DFT results

## CaAl<sub>2</sub>As<sub>2</sub> in R-3m
PET-OMat-S (machine-learned potential) results
G<sub>VRH</sub>: 39.73 GPa
Young's modulus E in the Hill approximation: 96.76 GPa
elastic stiffness c11: 120.0 GPa
elastic stiffness c12: 25.45 GPa
elastic stiffness c13: 30.11 GPa
elastic stiffness c33: 103.4 GPa

## K<sub>5</sub>AgAs<sub>2</sub> in R-3m
PET-OMat-S+D3(BJ) (machine-learned potential) results
wavenumber of the lowest-lying optical phonon at the Brillouin zone centre (negative if imaginary): 51.42 1/cm

## Rh<sub>2</sub>AgGe in Pm-3m
BLYP results
electronic DOS in a window of about ±0.4 eV centered on the Fermi energy: 0.636 states/eV per atom
energy relative to the ordered Fm-3m structure: -44.35 meV per atom

## BaCa<sub>2</sub>Cu<sub>2</sub>Al<sub>2</sub> in R-3m
r²SCAN results
electronic DOS in a window of about ±0.2 eV centered on the Fermi energy: 0.684 states/eV per atom